Calculated properties

TM predicts that HfTiZr8In2 in C2/m (remark: doubtful: it includes the strain energy of another functional's geometry) has an energy of mixing from HfZr4In and TiZr4In in the Cmmm structure of 2.007 meV/atom.